{"formula": "As3Cd4Na", "sg": "#166", "xc": "r²SCAN", "interband part of Im ε(ω) at a photon energy of 3 eV": 17, "interband part of Im ε(ω) at a photon energy of 5 eV": 8.3}
{"formula": "Co7Pt", "sg": "Fm-3m", "xc": "r²SCAN", "wavelength at the reflectance minimum [nm]": 500, "reflectance at the dip [%]": 60}
{"formula": "F4PuRb", "sg": "#62", "xc": "r²SCAN+U", "magnitude of ms(Pu) with SOC [Bohr magnetons]": 4.23}
{"formula": "Cu2MnGeS4", "sg": "Pmn21", "xc": "r²SCAN", "Ge–S nearest-neighbor distance [Å]": 2.24, "Cu–S nearest-neighbor distance [Å]": 2.28, "Mn–S nearest-neighbor distance [Å]": 2.40}
{"formula": "IrPTe", "sg": "#61", "xc": "r²SCAN", "electric field gradient Vzz at P [×10²¹ V/m²]": 8.71, "ηQ(P)": 0.18, "electric field gradient Vzz at Te [×10²¹ V/m²]": 19.4, "ηQ(Te)": 0.42}
{"formula": "InPd4Sc2Sn", "sg": "#166", "xc": "r²SCAN", "mean net atomic charge of Sc from Bader analysis [e]": 1.63, "mean net atomic charge of Pd from Bader analysis [e]": -0.95, "mean net atomic charge of In from Bader analysis [e]": 0.31, "mean net atomic charge of Sn from Bader analysis [e]": 0.20}
{"formula": "Nb5Ru2Ta", "sg": "#139", "xc": "r²SCAN", "interband part of Im ε(ω) at a photon energy of 3 eV": 16, "interband part of Im ε(ω) at a photon energy of 5 eV": 16}
{"formula": "AgAuSb2Sr2", "sg": "#187", "xc": "r²SCAN+rVV10", "Ag–Sb nearest-neighbor distance [Å]": 2.73, "Au–Sb nearest-neighbor distance [Å]": 2.73, "Sr–Au nearest-neighbor distance [Å]": 3.47}